one-shot HSE06 on r2SCAN+rVV10 orbitals and geometries predicts that a freestanding (100)-oriented antipolar Pbca Hf₀.₅Zr₀.₅O₂ thin film with a thickness of 6 cation layers (Miller indices w.r.t. a = 10.0, b = 5.2, c = 5.1 Å, alternating Hf/Zr planes, 1×(3O→2N) per face, 27 Å² cell) (remark: not checked against measurements; the bare film is only metastable) has an energy change from the bare film (per 3 O replaced by 2 N, taking up NH3 and giving off H2O, negative if favorable) of 4.572 eV and a change in ionisation energy from the bare film (from the bulk band edge, mean of both faces) of -1.01 eV.
PBEsol on r2SCAN+rVV10 geometries gives a freestanding (100)-oriented antipolar Pbca HfO₂ thin film with a thickness of 6 cation layers (top and bottom surfaces each with 1 NH₃ added per 26 Å², Miller indices of the 10.0 × 5.2 × 5.0 Å cell) (remark: not checked against measurements; the bare film is only metastable) an energy change from the bare film (per NH3 taken up, negative if favorable) of -1.590 eV.
r2SCAN+rVV10 gives a free-standing (010) slab of nonpolar orthorhombic (Pbcn) ZrO₂ with 6 cation layers (top and bottom surfaces each with 2 H₂O added per 26 Å², Miller indices of the 5.0 × 5.6 × 5.2 Å cell) (remark: this method missed its lab check; the Pbcn crystal isn't quite a minimum; the bare film is only metastable; it may have no barrier to the lower form; only metastable) an energy change from the bare film (per H2O taken up, negative if favorable) of -2.329 eV.